Computed values

LiV3O8 (P2_1/m, no. 11) by LDA (remark: without LO-TO splitting) => highest Γ-point phonon frequency 1051 cm-1
pyrite-type MnTe2 by rev-vdW-DF2 => heat of formation -0.13 eV atom⁻¹; vs observed: formation enthalpy = -123.4 kJ/mol (cubic, 298 K)